DFT results

Compound  Case  Functional  Remark  Number of gauche bonds in the tails [per cell]  Mean number of bonds to the surface [per molecule]  Mean bond length from the molecule's S to the surface's Ag [Å]
clean Ag(111)  ordered monolayer of the thiol C4H10S (R-SH → RS* + ½ H2, R = butyl), 4.63 molecules per nm², 1 per cell  rev-vdW-DF2  without the metal adatoms that real thiolates bind  0  2  2.52